reaction of adsorbed RhCl(CO)2 with adsorbed Si to give adsorbed Rh(CO)2 and adsorbed SiCl on Rh(111) pre-covered with 9.9 Si atoms per nm², 1.01 nm² cell | harmonic transition-state theory on rev-vdW-DF2 (remark: this method missed its lab check on clean surfaces' barriers; a pose with a barely broken bond is lower; an adsorbed state may be short-lived; it may split as it lands; the surface itself rearranges; the path may rise further; only an estimate, as no saddle converged; may be too fast, as any rise to the separated fragments isn't counted) | log10(k_f/s⁻¹) at 200 °C, per site at unit coverages: 13.0 | log10(k_f/s⁻¹) at 300 °C, per site at unit coverages: 13.1 | log10(k_f/s⁻¹) at 400 °C, per site at unit coverages: 13.1
ring-opening reaction of cyclo[C(CHC)CCHCHCCH(O)]* to adsorbed CCHCHCC(CHC)CHO over Ru(10-15) | harmonic transition-state theory on optB88-vdW//rev-vdW-DF2 (remark: the same calculation in rev-vdW-DF2 missed its lab check on barriers) | log10 k_fwd (s⁻¹) at 200 °C: 2.4 | log10 k_fwd (s⁻¹) at 300 °C: 4.3 | log10 k_fwd (s⁻¹) at 400 °C: 5.7 | common logarithm of the rate constant of the back reaction in s⁻¹ at 300 °C: -2.3